Calculated properties

r2SCAN meta-GGA predicts that tetragonal VRh4Pt3 (I4/mmm) has a colour CIELAB (L*) of 90, a colour CIELAB (a*) of 1, a colour CIELAB (b*) of 1 and a colour CIELAB (C*) of 1.